According to r2SCAN, a Ga atom (with a share of the trapped electrons; neighbours O at 1.88, 1.91 and 1.93 Å; nearest metal Ga at 2.70 Å; 3.1 Å from the defect) at interstitial H (charge -1; as a hydroxyl; nearest metals Zn at 2.6 Å, Zn at 2.7 Å, In at 2.7 Å, Ga at 3.1 Å and Ga at 3.3 Å) in amorphous InGaZnO4 (remark: such values missed their lab check; a learned potential made the glass; metals trap two of the electrons, and in HSE06 such forms are almost never as stable as charge +1; includes a lasting rearrangement of the glass; the sign means little, as η is near 1) has a quadrupole coupling C_Q of ⁷¹Ga of -21.5 MHz and a field-gradient asymmetry η of 0.95.